{"formula": "orthorhombic Tl₂Zn₃S₄", "sg": "Ibam", "xc": "r²SCAN+rVV10", "net spin moment [μ_B/atom]": 0.00}
{"formula": "Rh2H3", "sg": "R-3c", "xc": "r²SCAN", "net spin moment [μ_B/atom]": 0.00}
{"formula": "Sr2WO5", "sg": "P212121", "xc": "r²SCAN+U", "net spin moment [μ_B/atom]": 0.00}
{"formula": "Hf6NbN7", "sg": "R3m", "xc": "r²SCAN", "net spin moment [μ_B/atom]": 0.00}
{"formula": "monoclinic Rb₄SnO₄", "sg": "P2₁/c", "xc": "r²SCAN", "net spin moment [μ_B/atom]": 0.00}
{"formula": "tetragonal SrCaO₂", "sg": "P4/mmm", "xc": "r²SCAN", "net spin moment [μ_B/atom]": 0.00}
{"formula": "tetragonal PbGeAs₂", "sg": "I4̄2d", "xc": "HSE06+D3", "net spin moment [μ_B/atom]": 0.00}
{"formula": "Lu3GeS2", "sg": "C2/c", "xc": "r²SCAN", "net spin moment [μ_B/atom]": 0.00}
{"formula": "β-Ga₂O₃", "xc": "r²SCAN+rVV10", "net spin moment [μ_B/atom]": 0.00}
{"formula": "rhombohedral Sc₅MgB₄N₄", "sg": "R3̄m", "xc": "r²SCAN", "net spin moment [μ_B/atom]": 0.00}
{"formula": "rhombohedral Hf₂N", "sg": "R3̄m", "xc": "rev-vdW-DF2", "net spin moment [μ_B/atom]": 0.00}
{"formula": "ZnGaSnAs3", "sg": "P2221", "xc": "r²SCAN+rVV10", "net spin moment [μ_B/atom]": 0.00}
{"formula": "HgSb2", "sg": "P-3m1", "xc": "r²SCAN+rVV10", "net spin moment [μ_B/atom]": 0.00}
{"formula": "hexagonal PtGa", "sg": "P6₃/mmc", "xc": "r²SCAN", "net spin moment [μ_B/atom]": 0.00}
{"formula": "CaMgZn2O4", "sg": "Cmmm", "xc": "r²SCAN", "net spin moment [μ_B/atom]": 0.00}
{"formula": "FeO2", "sg": "C2/m", "xc": "r²SCAN+U", "net spin moment [μ_B/atom]": 0.00}